We ran r2SCAN-L on Cu2SiS3 (Cmc21) (+2.25% biaxial strain in the (010) plane) and found that its mean atomic volume is 18.0 Å³ per atom.
In experiments on unstrained MnCo2Sn (Fm-3m), the saturation moment per atom is 1.24 μB (low temperature compared to Tc, SQUID magnetometry). When Heusler MnCo2Sn (uniaxial [110] strain of +1.5%) is calculated with r²SCAN, the magnetization M is 1.31 μB per atom.
When BiTeF (P3m1) (+1.6% uniaxial strain along [11-20], other dimensions held) is calculated with r2SCAN+D3(BJ), the total energy per atom referenced to zero strain is 1.968 meV/atom and the longitudinal stress in uniaxial tension (+) or compression (−) is 1.555 GPa.
When Ta3As5 (Cmcm) is calculated with PBEsol, the DOS near EF (about ±0.4 eV) is 0.481 states/eV per atom.
We ran HSE06 on B3As2Sb (I-4m2) (under +6.75% shear between [001] and [110]) and found that its calculated Eg (direct) is 1.364 eV.
We ran SOGGA on NbNiGe (P4/nmm) and found that its DOS near EF (about ±0.2 eV) is 0.827 states/eV per atom.
We ran MN12-L on CaAu2Al (R-3m) and found that its DOS near EF (about ±0.2 eV) is 0.440 states/eV per atom and its average electron speed at the Fermi level is 7.843 10⁵ m/s.
We ran LC-ωPBE on Sr2ScBiO6 (R-3) (remark: without LO-TO splitting) and found that its maximum zone-center phonon frequency (no LO-TO splitting) is 782 cm⁻¹.
We ran evGW0@r2SCAN on calcite CaCO3 (R-3c) (+2.25% biaxial strain in the (10-10) plane) and found that its calculated bandgap energy is 8.25 eV.
When WC-type zirconium monosulfide (P-6m2) ((10-10) biaxial strain, ε = -2%) is calculated with PET-OMAD-S (machine-learned potential), the total energy per atom referenced to zero strain is 13.12 meV/atom and the average in-plane stress (tensile positive) is -6.155 GPa.
We ran HISS on Y4Sc2WO12 (P1) and found that its mean atomic volume is 12.7 Å³ per atom.
When Pb5Sn2S5Se2 (R3m) is calculated with PBEsol, the incompressibility is 58 GPa.
When YSc2In3Te4S2 (C2) is calculated with r2SCAN+SOC (remark: doubtful: the cell and its end members may not have kept one structure), the alloy formation enthalpy from the C2/m parent compounds YSc2In3Te6 and YSc2In3S6 is 8.950 meV/atom.
We ran PBEsol on ZrNbB4 (Immm) and found that its polycrystalline longitudinal elastic wave velocity vl is 9.430 km/s, its polycrystalline shear wave velocity is 5.948 km/s and its Debye temperature from elastic wave velocities is 918.5 K.
We ran LDA on FeGaPb (F-43m) (remark: not the ground state) and found that its DOS near EF (about ±0.2 eV) is 1.339 states/eV per atom, its average electron speed at the Fermi level is 2.801 10⁵ m/s, its spin polarization around the Fermi energy is -54.99 % and its largest on-site spin moment is 1.247 Bohr magnetons.
When Li2CdI4 (P-42m) ((001) biaxial strain, ε = +2.4%) is calculated with LDA, the total energy per atom referenced to zero strain is 1.403 meV/atom and the average in-plane stress (tensile positive) is 0.260 GPa.